DFT results

Ca1 F2 I2 Sn1 (P4mm) / SCAN (remark: doubtful) / hole effective mass (harmonic mean over directions) 1.046 m0
Bi2 Na2 S3 Te1 (Cm) / LDA / hole effective mass (harmonic mean over directions) 0.599 m0
CsKSn2P2 (P3m1), 1 + 1 superlattice / LDA / hole effective mass (harmonic mean over directions) 0.300 m0
CsCl-type CsBr (Pm-3m) / PBEsol (remark: doubtful) / hole effective mass (harmonic mean over directions) 1.007 m0
Ca1 Cl1 H1 O1 (P6_3mc) / PBE / hole effective mass (harmonic mean over directions) 1.410 m0
scandium aluminum indium nitride (Sc2AlInN4) (I-4m2), 1 + 1 superlattice / PBEsol / hole effective mass (harmonic mean over directions) 0.663 m0
barium strontium oxide (BaSrO4) (Amm2), 1 + 1 superlattice / PBEsol (remark: doubtful) / hole effective mass (harmonic mean over directions) 2.117 m0
Cd2Zn2S3Te (Pmm2) / PBE+D3(BJ) / hole effective mass (harmonic mean over directions) 0.520 m0
Mg2ZnCdO4 (P-4m2), 1 + 1 superlattice / PBEsol (remark: doubtful) / hole effective mass (harmonic mean over directions) 0.696 m0
In2Al2SbAs2P (Pmm2), 3 + 3 superlattice / PBE (remark: doubtful: the gap is so narrow that the bands may be inverted) / hole effective mass (harmonic mean over directions) 0.107 m0
Na2O (Pn-3m) / PBEsol (remark: doubtful) / hole effective mass (harmonic mean over directions) 0.792 m0
magnesium cadmium oxide (MgCdO2) (P-4m2) / PBE+D3 / hole effective mass (harmonic mean over directions) 0.593 m0
MgCdS2 (I-42d) / PBEsol / hole effective mass (harmonic mean over directions) 0.499 m0
Ba2 Se1 Te1 (P4/mmm), 1 + 1 superlattice / PBE / hole effective mass (harmonic mean over directions) 0.409 m0
Ge1 S1 Se1 Sn1 (Pm), 2 + 2 superlattice / revPBE / hole effective mass (harmonic mean over directions) 0.344 m0
Mo1 Se2 Te2 W1 (P3m1) / PBE+D3(BJ) / hole effective mass (harmonic mean over directions) 1.038 m0
Mg2 Se1 Te1 (P4/mmm), 1 + 1 superlattice / GLLB-SC / hole effective mass (harmonic mean over directions) 0.388 m0
Ge1 Hf1 O8 Zr2 (P1), 1 + 1 superlattice / PBEsol (remark: doubtful) / hole effective mass (harmonic mean over directions) 1.753 m0
Al1 O3 Sb1 (Pm-3m) / PBEsol+D3(BJ) / hole effective mass (harmonic mean over directions) 0.250 m0
Al2 As1 Sb1 (R3m) / revTPSS / hole effective mass (harmonic mean over directions) 0.220 m0
mercury lead magnesium selenide (HgPbMg2Se4) (P3m1), 1 + 1 superlattice / RPBE / hole effective mass (harmonic mean over directions) 0.316 m0
ZnSnO2 (P4mm), 1 + 1 superlattice / r2SCAN+rVV10 / hole effective mass (harmonic mean over directions) 0.860 m0
Ge1 Hf1 O8 Si1 Zr1 (P2), 2 + 2 superlattice / r2SCAN / hole effective mass (harmonic mean over directions) 1.542 m0
Cd1 Mg2 S2 Se2 Zn1 (C2/m), 2 + 2 superlattice / GLLB-SC / hole effective mass (harmonic mean over directions) 0.508 m0